r²SCAN run on GeSiB39As39 (space group Pmm2, No. 25), (010) facet finished: surface energy σ = 1.50 J/m2
r²SCAN run on BaTiO(BO3)F (space group P1, No. 1) finished: mass density = 4.26 g cm⁻³, formation energy ΔEcp relative to the most competing phases = 112 meV/atom, cohesion energy = 6.35 eV atom⁻¹
first-order quasi-harmonic phonons in HSE06 (with r²SCAN's k-mesh correction) run on Mg4P6ON12 (space group I-43m, No. 217) finished: quasi-harmonic atomic volume at 300 K (HSE06) = 11.59 Å^3/atom, HSE06 share of the thermal expansion from γ > 0 modes offset by γ < 0 modes at 300 K = 6 %
r²SCAN's bands fitted to HSE06's (with spin-orbit coupling) run on Li2BaSiSe4 (space group I-42m), temperature: 300, bands: hse06, carriers: holes, doping: 19 finished: E_CBM − E_VBM of the bands used (HSE06+SOC) = 2.81 eV
r²SCAN+rVV10 run on Rh4AgP12 (space group Im-3) finished: mean atomic volume = 15.3 Å^3/atom
r²SCAN, at 300 K with vibrations run on intermetallic Fe4Al3 (space group I4/mmm, No. 139) finished: phonon-corrected volume V at 300 K from the r2SCAN meta-GGA = 12.88 Å^3/atom
HSE06+D3 run on AgAlGe2P4 (space group I-42m, No. 121) finished: mean atomic volume = 19.9 Å^3/atom
r²SCAN+rVV10 run on Cs2TlAs3P4 (space group Cc, No. 9) finished: modulus of rigidity (G) = 6 GPa, modulus of elasticity = 15 GPa